First-principles data

Compound & Theory & Remark & E$_{th}$ (thermochemical, 0 K) [eV] \\
\hline
I-atom loss on electron ionization of gaseous SnBrI$_{2}$ (products: SnBrI⁺ + I + 2 e⁻) & PBE0-D3(BJ)//ωB97X-D3(BJ) & not checked against measurements & 10.02 \\
the gas-phase dissociative ionization e⁻ + CFClI → CClI⁺ + F + 2 e⁻ & PBE0-D3(BJ)//ωB97X-D3(BJ) & not checked against measurements & 12.82 \\
the gas-phase dissociative electron attachment e⁻ + RhH → Rh + H⁻ & PBE0-D3(BJ)//ωB97X-D3(BJ) & not checked against measurements; a ground state's spin is unsure; an atom's spin-orbit lowering may be too small & 2.22 \\
the gas-phase dissociative ionization e⁻ + AsF3 → AsF2 + F⁺ + 2 e⁻ & r2SCAN-D4//ωB97X-D3(BJ) & not checked against measurements & 22.48 \\